Computed values

interstitial H near the interface of SiO2 on the polar faces of 4H-SiC, 2.4 Å into the 4H-SiC from interface 2, the C face, (000-1), of 4H-SiC against SiO2, bonded to 1 C + 1 Si at charge +1, bonded to 1 C at charge -1, Fermi level at the VBM of 4H-SiC, against H2 molecules / r2SCAN meta-GGA (remark: one site in one model; not checked against measurements) / E^f (q = +1) 0.41 eV / E^f (q = 0) 0.28 eV / E^f (q = -1) 1.99 eV
a-In-Ga-Zn-O (In:Ga:Zn = 10:1:1) containing an O_i defect, at a site where it rests at charge 0 as a peroxide ion, with O bonded to In at 2.13 Å, In at 2.20 Å, and O bonded to In at 2.14 Å, In at 2.29 Å, In at 2.47 Å, Fermi level at the conduction band minimum, against ½O2 / HSE06 hybrid DFT (remark: a learned potential made the glass; not checked against measurements, and a related check on crystals missed; a single hole may be bound too weakly; one site in one model) / defect formation energy E^f[X^q] for q = -1 0.38 eV
interstitial-type H defect near the boundary of non-crystalline HfO2 on non-crystalline InGaZnO4, 1.3 Å from interface 1 in a-HfO2, bonded to 1 O for q = +1 and to 2 Hf for q = -1, EF at the VBM of a-InGaZnO4, relative to H2 molecules / r2SCAN meta-GGA (remark: one site in one model; not checked against measurements) / E^f (q = +1) -2.32 eV
CH2N adsorbed on Ru/Si-terminated CsCl-type RuSi(110) / RPBE//rev-vdW-DF2 (remark: the same calculation in rev-vdW-DF2 missed its lab check) / E_f [CH4(g)/NH3(g)/H2(g) reference] 1.96 eV
CCHCHCHC on (110)-oriented tetragonal MoSi2 with a mixed Mo/Si terminating layer / r²SCAN+rVV10//rev-vdW-DF2 (remark: the same calculation in rev-vdW-DF2 missed its lab check) / formation energy relative to CH4(g) and H2(g) 5.83 eV
CCHC(CHC)CHC adsorbed on Ni(111) / RPBE//rev-vdW-DF2 (remark: the same calculation in rev-vdW-DF2 missed its lab check) / formation energy relative to CH4(g) and H2(g) 11.25 eV
Al(N(CH3)2)(dmap) adsorbed on Al-terminated θ-CuAl2(001), dmap: 1-dimethylamino-2-propoxide / rev-vdW-DF2 (remark: this method missed its lab check) / formation energy E_f with respect to solid aluminum and gaseous CH4, H2O, NH3 and H2 2.94 eV
interstitial H near the interface of Al2O3 on GaN(0001), 1.3 Å into the GaN from interface 1, the Ga face, (0001), of GaN against Al2O3, bonded to 1 N at charge +1, bonded to 1 Ga at charge -1, Fermi level at the VBM of GaN, against H2 molecules / HSE06 hybrid DFT (remark: one site in one model; not checked against measurements) / E^f (q = +1) -0.90 eV
O interstitial in amorphous Ga-Zn-O (Ga:Zn = 5:1), Fermi level at the CBM, chemical potential set by ½O2, site forming a peroxide-type O–O dimer in the 0 charge state, with Ga neighbors at 1.94 and 2.03 Å from one atom and 1.91 and 2.08 Å from the other / DD-PBE0 (remark: a learned potential made the glass; not checked against measurements, and a related check on crystals missed; a single hole may be bound too weakly; one site in one model; a lower form of another sort isn't counted) / defect formation energy E^f[X^q] for q = -1 -0.65 eV
interstitial O in amorphous In-Ga-Zn oxide (In:Ga:Zn = 5:1:3), at a site where it rests at charge 0 as a peroxide ion, with O bonded to Zn at 2.02 Å, Zn at 2.03 Å, In at 2.40 Å, and O bonded to In at 2.13 Å, In at 2.14 Å, Fermi level at the conduction band minimum, against ½O2 / HISS (remark: a learned potential made the glass; not checked against measurements, and a related check on crystals missed; one site in one model) / defect formation energy E^f[X^q] for q = 0 0.76 eV
Ir(CH2CHCH2) adsorbed on Al/Ir-terminated IrAl(110) / RPBE//rev-vdW-DF2 (remark: the same calculation in rev-vdW-DF2 missed its lab check) / formation energy referenced to solid Ir and gas-phase CH4 and H2 3.71 eV
Al(CH3)Cl on Rh(211) / RPBE//rev-vdW-DF2 (remark: the same calculation in rev-vdW-DF2 missed its lab check; some starts fell apart, so it may be short-lived) / energy of formation from Al(s), CH4(g), HCl(g) and H2(g) -2.01 eV
interstitial N2 molecule in a-GaZnO with Ga:Zn = 1:5, site: beside a void, form at q = 0: N2 molecule, metal bonds: Zn at 2.44 Å on the first N, none on the second N, EC − EF = 0 eV, reference: N2(g) / DD-PBE0 (remark: a learned potential made the glass; not checked against measurements; without dispersion; one site in one model) / defect formation energy E^f[X^q] for q = 0 1.08 eV
CH3CH2CH2CH adsorbed on Si-terminated ZrSi2(021) (axes c < a < b) / RPBE//rev-vdW-DF2 (remark: the same calculation in rev-vdW-DF2 missed its lab check) / formation energy relative to CH4(g) and H2(g) 3.51 eV
CH3C(O)CHC(CH2)O* on Si-terminated IrSi(011) (setting with b < a < c) / RPBE//rev-vdW-DF2 (remark: the same calculation in rev-vdW-DF2 missed its lab check) / E_f [CH4(g)/H2O(g)/H2(g) reference] 5.97 eV
CHCHCCHCHC adsorbed on W(110) / optB88-vdW//rev-vdW-DF2 (remark: the same calculation in rev-vdW-DF2 missed its lab check) / formation energy relative to CH4(g) and H2(g) 3.96 eV
atomic C adsorbate on the Mo5Si3(110) surface with Si termination / optB88-vdW//rev-vdW-DF2 (remark: the same calculation in rev-vdW-DF2 missed its lab check) / formation energy relative to CH4(g) and H2(g) 2.11 eV
substitutional Ga on an Al site near the amorphous Al2O3/amorphous InGaZn4O7 interface, 0.9 Å into the amorphous Al2O3 from interface 1, at a site bonded to 4 O, Fermi level at the VBM of amorphous InGaZn4O7, against α-Ga and fcc Al / HSE06 hybrid DFT (remark: one site in one model; a hybrid's energy for a metal is a doubtful reference; not checked against measurements) / E^f (q = 0) 2.85 eV
SiH3SiH2/NiSi(111) (Ni/Si termination, acac precoverage 1.9 × 10¹⁴ cm⁻²), 1.54 nm² cell, acac: acetylacetonate / r²SCAN+rVV10//rev-vdW-DF2 (remark: the same calculation in rev-vdW-DF2 missed its lab check on clean surfaces) / formation energy relative to SiH4(g) and H2(g) -0.87 eV
cyclic C(C(C)(CH2))CHCHCCHCH adsorbed on Ru(10-11) / optB88-vdW//rev-vdW-DF2 (remark: the same calculation in rev-vdW-DF2 missed its lab check) / formation energy relative to CH4(g) and H2(g) 7.72 eV
nitrogen-on-oxygen substitutional defect in amorphous indium-gallium-zinc oxide (In:Ga:Zn molar ratio of 4:1:1), O site with In nearest neighbors at 2.05, 2.18, 2.26 and 2.46 Å before doping, EC − EF = 0, energies referred to ½N2 and ½O2 / r2SCAN meta-GGA (remark: a learned potential made the glass; not checked against measurements, and a related check on crystals missed; a single hole may be bound too weakly; one site in one model) / defect formation energy E^f[X^q] for q = 0 4.65 eV
oxygen vacancy (V_O) in amorphous indium zinc oxide with In:Zn = 1:3, site-averaged, Fermi level at the conduction band minimum (n-type limit), ½O2 reference / HSE06 (relaxed in HSE06) (remark: a learned potential made the glass; not checked against measurements; some of its traps are shallow in r2SCAN, and may ionise in a larger cell) / defect formation energy E^f[X^q] for q = 0 3.40 eV
V_Ga near the interface of pseudomorphic Al0.5Ga0.5N on GaN(0001), 6.0 Å into the Al0.5Ga0.5N from interface 2, the N face, (000-1), of GaN against Al0.5Ga0.5N, at a site bonded to 4 N, Fermi level at the VBM of GaN, against α-Ga / HISS (remark: one site in one model; a hybrid's energy for a metal is a doubtful reference; not checked against measurements) / E^f (q = 0) 8.07 eV / E^f (q = -1) 9.53 eV / E^f (q = -2) 11.52 eV
O_i in a-InGaZnO4, peroxide-type site, coordination in charge state 0: O_a (Ga 1.91 Å, In 2.13 Å), O_b (In 2.19 Å, In 2.33 Å), Fermi level: CBM, reference: ½O2 / HSE06 (relaxed in HSE06) (remark: a learned potential made the glass; not checked against measurements, and a related check on crystals missed; one site in one model) / defect formation energy E^f[X^q] for q = 0 0.92 eV / defect formation energy E^f[X^q] for q = -1 0.21 eV